Calculated properties

Task: estimate the r2SCAN+rVV10 result for 4-layer GaSe with AbbA BccB CaaC AccA stacking (sites lettered from the bottom, anions in capitals) (remark: not checked against measurements).
Answer: CBM weight on layer 1 from the bottom 21 %, CBM weight on layer 2 from the bottom 33 %, CBM weight on layer 3 from the bottom 29 % and CBM weight on layer 4 from the bottom 17 %